{"formula": "W3PdB3", "sg": "Cmcm, #63", "xc": "r²SCAN", "Bader partial charge averaged over W sites [e]": 0.88, "Bader partial charge averaged over Pd sites [e]": -0.62, "Bader partial charge averaged over B sites [e]": -0.67}
{"formula": "C6H12N2O4Pd", "sg": "P-1", "xc": "r²SCAN+rVV10", "Bader partial charge averaged over N sites [e]": -1.08, "Bader partial charge averaged over H sites [e]": 0.19, "Bader partial charge averaged over Pd sites [e]": 0.81, "Bader partial charge averaged over C sites [e]": 0.67, "Bader partial charge averaged over O sites [e]": -1.22}
{"formula": "Ba2AuIn5", "sg": "Cmcm, #63", "xc": "r²SCAN", "Bader partial charge averaged over Ba sites [e]": 1.24, "Bader partial charge averaged over Au sites [e]": -1.12, "Bader partial charge averaged over In sites [e]": -0.27}
{"formula": "Ca4Cu5Ge3", "sg": "Cm, #8", "xc": "r²SCAN", "Bader partial charge averaged over Ca sites [e]": 1.36, "Bader partial charge averaged over Cu sites [e]": -0.54, "Bader partial charge averaged over Ge sites [e]": -0.92}
{"formula": "Mg3Zr5", "sg": "Cmmm, #65", "xc": "r²SCAN", "Bader partial charge averaged over Mg sites [e]": 1.27, "Bader partial charge averaged over Zr sites [e]": -0.76}
{"formula": "C14H14O3S", "sg": "P-1, #2", "xc": "r²SCAN+rVV10", "Bader partial charge averaged over C sites [e]": 0.03, "Bader partial charge averaged over H sites [e]": 0.07, "Bader partial charge averaged over O sites [e]": -1.32, "Bader partial charge averaged over S sites [e]": 2.56}
{"formula": "chalcopyrite copper indium diselenide", "sg": "I-42d, #122", "xc": "r²SCAN", "Bader partial charge averaged over Cu sites [e]": 0.42, "Bader partial charge averaged over In sites [e]": 1.10, "Bader partial charge averaged over Se sites [e]": -0.76}
{"formula": "Sc5Ir4Sn", "sg": "P4/mmm", "xc": "r²SCAN", "Bader partial charge averaged over Sc sites [e]": 1.59, "Bader partial charge averaged over Ir sites [e]": -1.73, "Bader partial charge averaged over Sn sites [e]": -1.02}
{"formula": "Sc4Ni2CuAg", "sg": "R-3m, #166", "xc": "r²SCAN", "Bader partial charge averaged over Sc sites [e]": 1.50, "Bader partial charge averaged over Ni sites [e]": -1.57, "Bader partial charge averaged over Cu sites [e]": -1.41, "Bader partial charge averaged over Ag sites [e]": -1.45}
{"formula": "BaI3", "sg": "P-1", "xc": "r²SCAN+rVV10", "Bader partial charge averaged over Ba sites [e]": 1.51, "Bader partial charge averaged over I sites [e]": -0.50}
{"formula": "Sm-type gadolinium metal", "xc": "r²SCAN", "Bader partial charge averaged over Gd sites [e]": 0.00}
{"formula": "La2Zn4InAl3", "sg": "P-4m2", "xc": "r²SCAN", "Bader partial charge averaged over La sites [e]": 1.42, "Bader partial charge averaged over Zn sites [e]": -1.04, "Bader partial charge averaged over In sites [e]": -0.34, "Bader partial charge averaged over Al sites [e]": 0.55}